We ran r²SCAN molecular dynamics on the recoil ejection of P from the surface of bare GaP(110) slab (kick along the outward normal to the P atom, which has 4 P-Ga bonds to the surface and lies 2.13 Å below the highest atom, 1.25 nm² cell at 0 K, one trajectory after a recoil of 11.29 eV) and found that its maximum attractive force on the departing P atom is 5.14 eV/Å, its phosphorus height increase Δh at peak force is 0.89 Å, its off-normal flight angle at the point of P escape is 49 °, its kinetic energy of the outgoing phosphorus atom transverse to the surface normal as it comes free is 1.17 eV, its kinetic energy E$_{k}$ of the slab as the phosphorus atom comes free of the surface is 1.31 eV and its maximum displacement magnitude among slab atoms when the P recoil has just cleared the surface is 0.73 Å.